{"formula": "amorphous InGaZnO4", "case": "O atom (of a hydroxyl; neighbours Zn at 2.04 Å (which has 5 O), Ga at 2.17 Å (6 O), In at 2.32 Å (6 O); H at 0.986 Å; 0.99 Å from the defect) at interstitial H (charge +1; as a hydroxyl; nearest metals Zn at 2.2 Å, In at 2.6 Å, Ga at 2.7 Å, In at 2.8 Å and Ga at 2.9 Å)", "xc": "r²SCAN", "remark": "not checked against measurements; a learned potential made the glass; without the cell's charged background, about 0.2 eV higher per unit of positive charge; with the core hole its sign may differ", "O 1s BE shift (initial state only) vs. mean O BE of the defect-free film [eV]": 0.76, "change in the atom's initial-state O 1s binding energy on introducing the defect [eV]": 1.02}